{"compound": "triclinic C8H6BrIN2O3", "space_group": "P-1, triclinic", "method": "r2SCAN+rVV10", "H–N nearest-neighbor distance [Å]": 1.02, "C–H nearest-neighbor distance [Å]": 1.08, "O–N nearest-neighbor distance [Å]": 1.22, "C–O nearest-neighbor distance [Å]": 1.23, "nearest-neighbour spacing d(C–C) [Å]": 1.39, "C–Br nearest-neighbor distance [Å]": 1.88}
{"compound": "Ti4V2Ga3", "space_group": "C2/m", "method": "DFT-r2SCAN", "Ti–Ga nearest-neighbor distance [Å]": 2.66, "nearest-neighbour spacing d(V–V) [Å]": 2.66}
{"compound": "YGaGe", "space_group": "P3m1", "method": "DFT-r2SCAN", "Ga–Ge nearest-neighbor distance [Å]": 2.49, "Y–Ga nearest-neighbor distance [Å]": 2.94}
{"compound": "BaIr2Ge2", "space_group": "P21/c", "method": "DFT-r2SCAN", "Ir–Ge nearest-neighbor distance [Å]": 2.39, "Ba–Ir nearest-neighbor distance [Å]": 3.28}